First-principles data

rev-vdW-DF2 run on di-sec-butylamine adsorbed on bare Cu(111), not dissociated, surface concentration 0.67E14 cm-2 (remark: the same calculation in r2SCAN+rVV10 missed its lab check) finished: adsorption energy (negative if bound) = -1.05 eV
DD-RSH-CAM run on alpha-Al2O3 (R-3c), W on Al's site (remark: spin-orbit coupling matters here, and is left out; less sure for a partly filled d or f shell; the host's gap may be too wide) finished: transition level above valence band (0/-1) = 8.54 eV, transition level below conduction band (0/-1) = 1.44 eV, transition level above valence band (-1/-2) = 8.99 eV, transition level below conduction band (-1/-2) = 0.99 eV
optB88-vdW//rev-vdW-DF2 run on reaction HCl* + O* → OH* + Cl* on Mo/Si-terminated tetragonal MoSi2(110) (remark: not checked against measurements) finished: reaction energy (each species adsorbed separately) = -0.82 eV
r2SCAN-D4//ωB97X-D3(BJ) run on the gas-phase ion-pair formation e⁻ + BH → B⁺ + H⁻ + e⁻ (remark: not checked against measurements) finished: thermochemical threshold energy at 0 K = 11.37 eV
r2SCAN run on Sc-doped wurtzite GaN with Sc on 33.3% of cation sites, (0001) film, -1% epitaxial strain, one Ga32Sc16N48 SQS supercell (remark: not checked against measurements) finished: static permittivity perpendicular to c (at fixed strain) = 10.53, static permittivity along c (at fixed strain) = 12.61
vdW-DF2 run on HI adsorbed at the bare (110) facet of RuAl, coverage 1.00 per nm², reacted: split into I (on Ru) and H (on Ru), 1 I-H bond opened (remark: the same calculation in r2SCAN+rVV10 missed its lab check; other products may be lower) finished: reactive adsorption energy from the gas (negative if exothermic) = -2.10 eV
r2SCAN run on diamond cubic Si (Fd-3m), As on Si's site next to C on Si's site, net spin 0 μB at charge +1 and 1 μB at charge 0 (remark: the pair isn't bound at some charges; such values missed their lab check) finished: relaxation energy (charge +1, from the geometry of charge 0) = 0.48 eV, Huang Rhys factor (charge +1, from the geometry of charge 0) = 15, effective phonon energy (charge +1, along the +1/0 configuration coordinate) = 32 meV, effective phonon energy (charge 0, along the +1/0 configuration coordinate) = 20 meV
rev-vdW-DF2 run on CH3CH2I on Mo(110) with 2.9 preadsorbed (CH3)3CN per nm², surface cell area 1.75 nm² (remark: this method missed its lab check on clean surfaces; the clean surface's cell may differ in width) finished: change in adsorption energy from the clean surface (positive if weaker) = 0.42 eV
harmonic transition-state theory on RPBE//rev-vdW-DF2 run on the reaction SiH2Cl* → SiH2* + Cl* on Ni/Si-terminated NiSi(010) (axes b < a < c) finished: log10 of the forward rate constant in s⁻¹ (200 °C) = 11.0, log10 of the forward rate constant in s⁻¹ (300 °C) = 11.2, log10 of the forward rate constant in s⁻¹ (400 °C) = 11.3, log10 of the backward rate constant in s⁻¹ (300 °C, per site at unit coverages) = 6.3
r2SCAN+rVV10 run on one Li atom on free-standing pristine graphene, at 6% biaxial tension, where it lands, in a periodic sheet of 72 atoms finished: work function (on the atom's side) = 3.57 eV
PBEsol run on Sn2Al2Ba3 (Immm, no. 71), relaxed using the r2SCAN functional, a the shortest axis and c the longest finished: product ρλ of resistivity and mean free path (constant mean free path, along a) = 26.6 ×10⁻¹⁶ Ω m², product ρλ of resistivity and mean free path (constant mean free path, along b) = 45.1 ×10⁻¹⁶ Ω m², product ρλ of resistivity and mean free path (constant mean free path, along c) = 328 ×10⁻¹⁶ Ω m², product ρλ of resistivity and mean free path (constant mean free path, from the conductivity's mean over directions) = 47.7 ×10⁻¹⁶ Ω m²
HSE06 (relaxed in HSE06) run on single N2 molecule in an interstitial position in amorphous 1:1 In-Zn oxide, at a site beside a void where it rests at charge 0 as an N2 molecule, with N bonded to In at 2.34 Å, and N bonded to In at 2.52 Å, Fermi level at the conduction band minimum, against N2 gas (remark: a learned potential made the glass; not checked against measurements; without dispersion; one site in one model) finished: formation energy (charge 0) = 1.96 eV
harmonic transition-state theory on r2SCAN+rVV10//rev-vdW-DF2 run on reaction Al(N(CH3)2)(Cp)* → Al(N(CH3)2)* + (Cp)* on Al-terminated Al3Ti(110) (remark: the same calculation in rev-vdW-DF2 missed its lab check on barriers; the saddle has no imaginary mode on a rigid slab) finished: log10 of the forward rate constant in s⁻¹ (200 °C) = 2.2, log10 of the forward rate constant in s⁻¹ (300 °C) = 4.2, log10 of the forward rate constant in s⁻¹ (400 °C) = 5.5, log10 of the backward rate constant in s⁻¹ (300 °C, per site at unit coverages) = 11.4
PBEsol on r2SCAN geometries run on Mo2N (I41/amd, no. 141), point defect Co_Mo (remark: not checked against measurements; the host's order may not be its lowest; the perfect host can distort, which makes this less sure; may not be converged with the cell's size) finished: solution energy (against bulk Co and bulk Mo) = 0.69 eV
binary-encounter-Bethe (BEB) theory on Hartree-Fock orbitals with an ωB97M-V threshold run on gaseous CuBr2, name: copper dibromide (remark: not checked against measurements; Hartree-Fock's electronic state may differ from DFT's) finished: total electron-impact ionization cross section at 100 eV = 10.3 Å², total electron-impact ionization cross section at 200 eV = 8.06 Å², total electron-impact ionization cross section at 500 eV = 4.80 Å², total electron-impact ionization cross section at 1000 eV = 2.97 Å²
ωB97M-V/SMD//B3LYP-D4 run on fifth transition state in the aqueous cleavage of the Si-N bond of Si(NH2)3-NH2 (a cluster model of silicon nitride) by HF with H3O⁺, 3 further explicit waters, etchant at 1 mol/L, its parts already together, associative path; at this point: Si-N breaks finished: Si-N Wiberg bond order (bond to the leaving group) = 0.10, intrinsic atomic orbital charge on the central Si = 1.84 e, intrinsic atomic orbital charge on the leaving N = -0.85 e